DFT results

| Compound | Space group | Case | Theory | Remark | Result | experiment |
|---|---|---|---|---|---|---|
| Mg₂YCu₉ intermetallic | No. 12 | neutral Mg vacancy, calculated in a cell of 36 atoms | r²SCAN | - | mean density of states in a window of roughly ±0.4 eV centred on E_F 0.406 states/eV per atom | - |
| S₇Se₄Sn₂TeW₄ | No. 1 | - | r2SCAN+rVV10 | - | mean density of states in a window of roughly ±0.4 eV centred on E_F 0.237 states/eV per atom | - |
| platinum tin sulfide PtSnS | No. 29 | (1 0 0) face, film thickness 15.3 Å | r²SCAN | - | electron affinity 4.70 eV | - |
| N₂OTaY | No. 26 | (0 1 0) face, film thickness 6.1 Å | vdW-DF3-opt2 | - | valence band maximum below the vacuum level 5.42 eV | - |
| Al₃AsGa₂P₄ | No. 44 | neutral Al vacancy (site 1 of 3), calculated in a cell of 30 atoms | r²SCAN | - | mean radial shift ⟨Δr⟩ of the defect's first neighbours (negative if inward) -0.099 Å; max. displacement of host atoms 0.199 Å | - |
| CaO₄Sb | No. 2 | (1 1 0) face, film thickness 11.4 Å | vdW-DF-cx | - | electron affinity 3.69 eV | - |
| B-Nb2O5 | C2/c | Y substituting for Nb, 12.5% Y | HSE | doubtful: the cells may be in different spin or electronic states, so their differences needn't come from the stated change | calculated largest spacing between adjacent energy levels near the Fermi level 1.633 eV; calculated occupied-unoccupied gap 0.507 eV | undoped Nb2O5 (phase not stated): band gap 3.4 eV (approximate) |
| copper silver zinc oxide CuAg₅ZnO₈ | No. 71 | - | r²SCAN | - | mean bond length at the Ag site for 4-fold coordination 2.067 Å | - |
| AuCuS₃Se | No. 11 | (0 0 1) face, film thickness 15.3 Å | HSE | - | γ_surf 0.15 J/m² | - |
| Zr₂V₃Al intermetallic | No. 166 | - | AM05 | - | mean density of states in a window of roughly ±0.4 eV centred on E_F 1.556 states/eV per atom | - |
| BeZnS2 | Pmn21 | - | GGA-PBEsol | - | bulk modulus 87 GPa | - |
| Mo₃Ru₅ intermetallic | No. 187 | - | r²SCAN | - | a-axis lattice constant 2.741 Å; c 17.55 Å; density 11.54 g/cm³; mean nearest-neighbour (NN) spacing 2.693 Å; shortest interatomic contact 2.648 Å | - |
| RhCu₅ intermetallic | No. 12 | (0 1 0) face, film thickness 7.3 Å | r²SCAN | - | electron work function 4.72 eV | - |
| rock-salt GaTe | Fm-3m | (110) surface, 8.2 Å film | DFT-LDA | doubtful: it includes the strain energy of another functional's geometry | γ_surf 0.52 J/m² | - |
| CN₂Nb₆ | No. 149 | - | AM05 | - | mean density of states in a window of roughly ±0.4 eV centred on E_F 0.372 states/eV per atom | - |
| MoSeTe | No. 186 | - | HSE | - | calculated E_g (direct) 1.669 eV; harmonic average of the effective mass of holes over crystal directions 0.985 m0 | - |
| cesium thorium iodide Cs₂ThI₆ | No. 164 | - | r2SCAN+D4 | - | calculated band gap 3.42 eV | - |
| lead oxide PbO | No. 87 | Pb-site Cu, 1 of 12 replaced | r²SCAN | - | cell spin magnetic moment 1 μB; maximum site-projected spin moment 0.610 μB | - |
| magnesium rhodium tin germanide Mg₂Rh₄SnGe | No. 123 | neutral Mg-on-Sn antisite defect, calculated in a cell of 32 atoms | BEEF-vdW | - | mean density of states in a window of roughly ±0.4 eV centred on E_F 0.305 states/eV per atom | - |
| RuCoNiAl intermetallic | - | (100) thin film, approximately 7 Å thick, with Pt on the outermost Al sites | GGA-PBEsol | - | electron work function 5.12 eV | - |
| wolframite-type GaNbO₄ | - | (0 0 1) face, film thickness 12.4 Å | r²SCAN | - | γ_surf 1.44 J/m² | - |
| eta2-AlCu | - | - | HISS | - | mean density of states in a window of roughly ±0.4 eV centred on E_F 0.165 states/eV per atom | - |
| strontium gallium silicide Sr₄GaSi₃ | No. 25 | Si-site Ge (site 1 of 3), 1 of 12 replaced | GGA-PBEsol | - | ΔE_sub -0.29 eV | - |
| BPSi₂ | No. 122 | - | HSE | - | calculated largest spacing between adjacent energy levels near the Fermi level 0.948 eV; calculated occupied-unoccupied gap 0.948 eV | - |
| Rb2ZnGeSe4 | I-42m | - | DD-r2SCANH | - | calculated largest spacing between adjacent energy levels near the Fermi level 3.450 eV; calculated occupied-unoccupied gap 3.450 eV | - |
| Br₂ClRb | No. 8 | (0 1 0) face, film thickness 12.8 Å | mTASK | - | valence band maximum below the vacuum level 6.91 eV | - |
| MnRu4FeGa2 | P4/mmm | Si substituting for Ga (site 1 of 2), 1 in 8 | r2SCAN+rVV10 | - | ΔE_sub -1.05 eV | - |
| Cu₂GeO₃ | No. 9 | - | r2SCAN+D3(BJ) | - | m_e* 0.73 m0 | - |
| TaW6 | I4/mmm | (100) surface, 6.3 Å film | GGA-PBEsol | - | electron work function 4.25 eV | - |
| La₄Mg₄N₄OS₃ | No. 8 | - | MACE-MPA-0 (machine-learned potential) | - | volume 19.5 A^3/atom | - |
| Ca₅Zn₂Al intermetallic | No. 69 | Zn-site Hg, 1 of 8 replaced | GGA-PBEsol | - | mean density of states in a window of roughly ±0.4 eV centred on E_F 0.867 states/eV per atom | - |
| Sc3Sb2Te | C2/m | - | r²SCAN | - | a-axis lattice constant 7.201 Å; unit-cell parameter b 12.50 Å; c 4.160 Å | - |